First-principles data

Calculations on a neutral manganese-site vacancy (next to 4 Nb and 4 Ta) in TaNb2Mn3 in P4/mmm (24-atom cell, from the pure elements) with PET-OMat-S (machine-learned potential) yield an energy of formation of 1.96 eV. Calculations on WRu5Si4 in P4/mmm with PBEsol yield a ΔE_f of -0.59 eV/atom. With PBEsol, we obtain for Hf2NiSi2 in P4/mbm a ΔE_f of -0.83 eV/atom. Calculations on Cr substituting for Sc in thortveitite (Sc2Si2O7) in C2/m (1 in 8) with vdW-DF-cx yield a total magnetic moment per cell of 3 μB and a largest atomic spin magnetic moment of 2.800 μB. With TASK, we obtain for Bi substituting for S in KMgCuS2 in P-1 (1 in 12) a total magnetic moment per cell of 1 μB and a largest atomic spin magnetic moment of 0.297 μB. Calculations on the (11-20) surface of CuSiAsS in R3m (3.8 Å film) with r2SCAN yield an average distance from each atom to its closest neighbor of 2.171 Å, a film thickness t from the outermost nuclear positions of 2.463 Å and a shortest interatomic distance of 2.104 Å. With r2SCAN+D3(BJ), we obtain for LaIr2Al2 in P4/nmm a ΔE_f of -0.95 eV/atom. Calculations on a cobalt dopant on an iron site (site 2 of 2) in Fe4Pt3Ni7 in P4/mmm (12.5% Co) with PBEsol yield a DOS within ~0.4 eV of E_F of 1.151 states/eV per atom, a near-E_F spin polarization of -44.57 %, a total magnetic moment per cell of 31.71 μB and a largest atomic spin magnetic moment of 2.796 μB. With SOGGA, we obtain for Zr substituting for Ca in CaIrInGa2Al in Pmma (1 in 4) a DOS within ~0.4 eV of E_F of 0.233 states/eV per atom. Calculations on MgY6Ru5 in Immm with PBEsol yield a theoretical bandgap energy of 0.00 eV. Calculations on a neutral selenium-site vacancy (site 1 of 7) in Pb6Sn2Se7Te in Pm (32-atom cell) with r2SCAN yield a mean outward displacement of first-shell atoms from the defect site of -0.117 Å and a displacement d_max of the most displaced host atom of 0.384 Å. With r2SCAN+rVV10, we obtain for a CaRhGa3(100) slab in I4mm (12.6 Å film) (remark: doubtful: the cell's symmetry or starting geometry may have kept it from a lower structure) a workfunction of 3.77 eV. In experiments on KNbO3 (Amm2), the refractive index is 2.2 (single crystal, at 633 nm). Calculations on potassium niobium oxide in R-3 with HSE06+BSE yield a ground-state direct-exciton binding energy of 1.303 eV, a photon energy of the first optically allowed exciton resonance of 4.481 eV and a BSE refractive index at 589 nm of 2.078. With optB88-vdW, we obtain for Se substituting for Te in Nb5Te in C2/m (1 in 4) a DOS within ~0.4 eV of E_F of 0.819 states/eV per atom. With PBEsol, we obtain for a tin dopant on a palladium site in L12 VPd3 (1 in 24) (remark: not the ground state; doubtful) a total magnetic moment per cell of 12.81 μB. Calculations on HfFe6Ga6 in Immm with PBEsol+DMFT yield a largest long-lived d-shell local moment in the paramagnetic state of 1.484 μB and a largest instantaneous d-shell moment m_inst of 2.180 μB.